{"formula": "amorphous HfO2 with 6.7 OH groups/nm²", "case": "surface O atom (bonded to 2 H and Hf; donating an H bond to Cl, donating an H bond to O; 1.2 Å below the adsorbate-free surface's top heavy atom) beside intact adsorbed BCl3, adsorption density 0.84 nm⁻²", "xc": "r2SCAN ΔSCF on r2SCAN+rVV10 geometries", "remark": "its lab check passed, but had no case like this; one small patch, and a learned potential made the glass; a bond of the surface opens", "oxygen 1s ionisation energy referred to the adsorbate-free surface's vacuum level after calibration against a single measured line [eV]": 537.60, "E_B(O 1s) − E_B(substrate O 1s) [eV]": 3.25, "initial-state term of ΔE_B(O 1s) relative to the substrate line [eV]": 1.73, "final-state relaxation term in BE(O 1s) − BE(substrate O 1s) [eV]": 1.52}
{"formula": "hydroxylated α-Al2O3(0001), with 15.3 bridging OH per nm²", "case": "surface O atom (bonded to H and 2 Al, and to Sn of the adsorbate; donating 2 H bonds to O; level with the adsorbate-free surface's top heavy atom) beside intact adsorbed SnF4, coverage 0.73 per nm²", "xc": "r2SCAN ΔSCF on r2SCAN+rVV10 geometries", "remark": "its lab check passed, but had no case like this; at best metastable, as a reacted form is lower; a bond of the surface opens", "oxygen 1s ionisation energy referred to the adsorbate-free surface's vacuum level after calibration against a single measured line [eV]": 536.17, "E_B(O 1s) − E_B(substrate O 1s) [eV]": 1.93, "initial-state term of ΔE_B(O 1s) relative to the substrate line [eV]": 1.51, "final-state relaxation term in BE(O 1s) − BE(substrate O 1s) [eV]": 0.42}
{"formula": "SiO2(101) (α-cristobalite, single SiOH: 4.9 nm⁻²)", "case": "surface O atom (bonded to Si, and to Mo of the adsorbate; 0.4 Å below the adsorbate-free surface's top heavy atom) beside the adsorbed product of the step O-Mo(NtBu)2(NMe2)* → O-Mo(NtBu)(NMe2)(NH)* + Me2C=CH2 (earlier: Mo(NtBu)2(NMe2)2 binds at O-H and loses NMe2 as HNMe2), adsorption density 0.61 nm⁻²", "xc": "HSE06 ΔSCF on r2SCAN+rVV10 geometries", "remark": "its lab check passed, but had no case like this; the product may have lower forms", "oxygen 1s ionisation energy referred to the adsorbate-free surface's vacuum level after calibration against a single measured line [eV]": 536.75, "E_B(O 1s) − E_B(substrate O 1s) [eV]": -1.20}
{"formula": "pristine Co(0001)", "case": "O atom (in ClMoO2; bonded to Mo) of reacted MoO2Cl2 (split into ClMoO2 (on Co) and Cl (on Co)), adsorption density 1.19 nm⁻²", "xc": "RPBE ΔSCF on r2SCAN+rVV10 geometries", "remark": "its lab check passed, but had no case like this; other products may be lower", "O 1s core-level binding energy (CLBE, Fermi-level reference, aligned to one measured peak) [eV]": 529.82}
{"formula": "O-covered Ir(111) (0.25 ML, fcc sites, 2×2)", "case": "surface O atom (bonded to Ir, and to C of the adsorbate; 0.8 Å above the adsorbate-free surface's top heavy atom) beside intact adsorbed pyrrole, adsorption density 0.98 nm⁻²", "xc": "PBEsol ΔSCF on r2SCAN+rVV10 geometries", "remark": "its lab check passed, but had no case like this; a bond of the surface opens", "O 1s core-level binding energy (CLBE, Fermi-level reference, aligned to one measured peak) [eV]": 530.30}
{"formula": "Mo(110)-(2×1)-O (θ = 1/2, 3-fold hollow sites)", "case": "surface O atom (bonded to 3 Mo, and to Si of the adsorbate; 0.3 Å above the adsorbate-free surface's top heavy atom) beside reacted SiH3(NMe2) (split into C2H8NSi (on Mo and O) and H (on Mo)), adsorption density 0.89 nm⁻²", "xc": "RPBE ΔSCF on r2SCAN+rVV10 geometries", "remark": "its lab check passed, but had no case like this; other products may be lower", "O 1s core-level binding energy (CLBE, Fermi-level reference, aligned to one measured peak) [eV]": 531.74}
{"formula": "pristine Ru(0001)", "case": "O atom (bonded to C, and to Ru of the surface) of intact adsorbed acetic acid, adsorption density 0.99 nm⁻²", "xc": "PBEsol ΔSCF on r2SCAN+rVV10 geometries", "O 1s core-level binding energy (CLBE, Fermi-level reference, aligned to one measured peak) [eV]": 532.24}
{"formula": "pristine W(110)", "case": "O atom (in ClMoO2; bonded to Mo, and to W of the surface) of the adsorbed product of the step MoO2Cl2 → MoO2Cl* + Cl*, adsorption density 0.88 nm⁻²", "xc": "r2SCAN ΔSCF on r2SCAN+rVV10 geometries", "remark": "its lab check passed, but had no case like this; the product may have lower forms", "O 1s core-level binding energy (CLBE, Fermi-level reference, aligned to one measured peak) [eV]": 529.92}
{"formula": "pristine Rh(111)", "case": "O atom (bonded to C and Al, and to Rh of the surface) of intact adsorbed AlMe2(OiPr), adsorption density 1.01 nm⁻²", "xc": "PBEsol ΔSCF on r2SCAN+rVV10 geometries", "remark": "its lab check passed, but had no case like this; partly dissociated, with a bond stretched by over 18%; at best metastable, as a reacted form is lower", "O 1s core-level binding energy (CLBE, Fermi-level reference, aligned to one measured peak) [eV]": 531.12}
{"formula": "amorphous Al2O3 film with Mo(110) top and bottom electrodes and 6.2 × 10¹⁴ cm⁻² of extra oxygen", "case": "O atom (bonded to 1 Si at 1.64 Å and 2 Al at 1.82 to 1.95 Å; bonded to the added Si; 3.9 Å into the amorphous Al2O3 from the electrode's outer plane) at Si on Al's site (2.9 Å into the amorphous Al2O3 from the electrode's outer plane) in a stack", "xc": "PBEsol ΔSCF on r2SCAN geometries", "remark": "atoms' shifts narrowly missed their lab check; one small model of the interface; the stack has a lower, rebuilt form; includes a wider rearrangement of the stack; the oxide's binding energies are probably too high", "O 1s core-electron binding energy (CEBE) from the Fermi level, with one-line calibration to experiment [eV]": 533.53}
{"formula": "bare MgO(100)", "case": "surface O atom (bonded to 5 Mg, and to Al of the adsorbate; 0.2 Å above the adsorbate-free surface's top heavy atom) beside intact adsorbed AlMe3, coverage 0.71 per nm²", "xc": "r2SCAN ΔSCF on r2SCAN+rVV10 geometries", "remark": "its lab check passed, but had no case like this", "oxygen 1s ionisation energy referred to the adsorbate-free surface's vacuum level after calibration against a single measured line [eV]": 534.78, "E_B(O 1s) − E_B(substrate O 1s) [eV]": 0.91, "initial-state term of ΔE_B(O 1s) relative to the substrate line [eV]": 1.03, "final-state relaxation term in BE(O 1s) − BE(substrate O 1s) [eV]": -0.12}
{"formula": "amorphous SiO2 film with W(110) top and bottom electrodes and 1.8 × 10¹⁴ cm⁻² of extra oxygen", "case": "O atom (bonded to 2 Si at 1.62 to 1.63 Å with an angle of 133°; 3.2 Å into the amorphous SiO2 from the electrode's outer plane) in a stack", "xc": "LAK ΔSCF on r2SCAN geometries", "remark": "atoms' shifts narrowly missed their lab check; one small model of the interface; the stack has a lower, rebuilt form; the oxide's binding energies are probably too high", "O 1s core-electron binding energy (CEBE) from the Fermi level, with one-line calibration to experiment [eV]": 532.39}